First-principles data

## spinel ZnSc2S4, (1 1 0) surface, outermost layer half a plane of ScS2, subsurface ZnScS2
r2SCAN meta-GGA results
outer atoms move out from slab middle (Sc): -0.30 Å

## triclinic C12H10Cl2CsN2O4 in P-1
HSE06 hybrid DFT results
computed layer band gap: 0.75 eV

## Y0.25Sc0.75Ni4As2 in P42/mnm, random alloy
r2SCAN meta-GGA results
mean nearest neighbour distances (Y–Ni): 3.14 Å
mean nearest neighbour distances (Y–As): 2.90 Å
mean nearest neighbour distances (Sc–Ni): 3.13 Å
mean nearest neighbour distances (Sc–As): 2.84 Å

## 4H-SnS2, V(Sn)
r2SCAN+rVV10 with HSE06 band edges results
transition level above valence band (0/-2): 2.07 eV
transition level below conduction band (0/-2): 0.08 eV